{"compound": "BaIr₄Ge₆", "space_group": "I4̄2m, tetragonal", "method": "HSE12", "theoretical VBM–CBM gap [eV]": 0.00}